Computed values

When Sr2Ga7Si (P-4m2) is calculated with r2SCAN meta-GGA, the volume-specific absorption cross-section σ_abs/V of a small sphere in H₂O (400–700 nm) is 11 μm²/μm³ and the volume-specific absorption cross-section σ_abs/V of a small sphere in H₂O (700–1350 nm) is 3.8 μm²/μm³.

We ran r2SCAN meta-GGA on Zr3Be2B4 (C2/m) and found that its volume-specific absorption cross-section σ_abs/V of a small sphere in H₂O (400–700 nm) is 16 μm²/μm³ and its volume-specific absorption cross-section σ_abs/V of a small sphere in H₂O (700–1350 nm) is 9.0 μm²/μm³.

We ran r2SCAN meta-GGA on BaSrHg4 (P6/mmm) and found that its volume-specific absorption cross-section σ_abs/V of a small sphere in H₂O (400–700 nm) is 26 μm²/μm³ and its volume-specific absorption cross-section σ_abs/V of a small sphere in H₂O (700–1350 nm) is 7.8 μm²/μm³.

When La2AgAl3 (Fmmm) is calculated with r2SCAN meta-GGA, the volume-specific absorption cross-section σ_abs/V of a small sphere in H₂O (400–700 nm) is 21 μm²/μm³ and the volume-specific absorption cross-section σ_abs/V of a small sphere in H₂O (700–1350 nm) is 6.7 μm²/μm³.

When Nb2Zn3Al (R-3m) is calculated with r2SCAN meta-GGA, the volume-specific absorption cross-section σ_abs/V of a small sphere in H₂O (400–700 nm) is 12 μm²/μm³ and the volume-specific absorption cross-section σ_abs/V of a small sphere in H₂O (700–1350 nm) is 5.2 μm²/μm³.

We ran r2SCAN meta-GGA on NbAuZnGa (Pmmm) and found that its volume-specific absorption cross-section σ_abs/V of a small sphere in H₂O (400–700 nm) is 12 μm²/μm³ and its volume-specific absorption cross-section σ_abs/V of a small sphere in H₂O (700–1350 nm) is 7.0 μm²/μm³.

When AuIn2Ga (R3m) is calculated with r2SCAN meta-GGA, the volume-specific absorption cross-section σ_abs/V of a small sphere in H₂O (400–700 nm) is 9.9 μm²/μm³ and the volume-specific absorption cross-section σ_abs/V of a small sphere in H₂O (700–1350 nm) is 2.1 μm²/μm³.

When MgZn2-type DyMg2 is calculated with r2SCAN meta-GGA, the volume-specific absorption cross-section σ_abs/V of a small sphere in H₂O (400–700 nm) is 22 μm²/μm³ and the volume-specific absorption cross-section σ_abs/V of a small sphere in H₂O (700–1350 nm) is 5.9 μm²/μm³.